First-principles data

| Crystal | Space group | Theory | Remark | Result |
|---|---|---|---|---|
| cubic trivanadium silicide | - | DFT-r2SCAN | - | mean combined spin moment of each V atom and the polarization it induces 0.25 μB |
| MnO₆SnSr₂ | P4/mmm, No. 123 | r²SCAN+U | - | mean combined spin moment of each Mn atom and the polarization it induces 3 μB |
| Sr6Ga2RuO12 | C2/m | DFT-r2SCAN | - | mean combined spin moment of each Ru atom and the polarization it induces 2 μB |
| FeGaNd₃Se₇ | P6₃, No. 173 | DFT-r2SCAN | - | mean combined spin moment of each Fe atom and the polarization it induces 3.9 μB |
| MgCr2Sb2(PO4)4 | P-1 | r²SCAN+U | - | mean combined spin moment of each Cr atom and the polarization it induces 4 μB |
| CuPdPt₄ | P4/mmm, No. 123 | DFT-r2SCAN | - | mean combined spin moment of each Pd atom and the polarization it induces 0.38 μB |
| Fe₂LaPSi | I4mm, No. 107 | DFT-r2SCAN | With all its spins parallel, the crystal lies 71 meV per spin above this order in r2SCAN, which is far less than in the model. So its spins don't follow the model, and none of these values can be relied on | mean combined spin moment of each Fe atom and the polarization it induces 2.14 μB |
| CaSc2VO6 | P1 | r²SCAN+U | - | mean combined spin moment of each V atom and the polarization it induces 1 μB |